Calculated properties

DFT (r2SCAN) run on CdZn3SSe3 (space group R3m), +1% uniaxial strain along [1-100] finished: electron effective mass = 0.13 m₀
DFT-PBE run on orthorhombic ZnMg3S3Se (space group #25), -2% equibiaxial strain in (001) finished: electron effective mass = 0.23 m₀
DFT (r2SCAN) run on K2TaNbO6 (space group Fm-3m) finished: electron effective mass = 0.42 m₀
DFT (r2SCAN) run on cubic TiHfCaBaO6 (space group #216) finished: electron effective mass = 0.68 m₀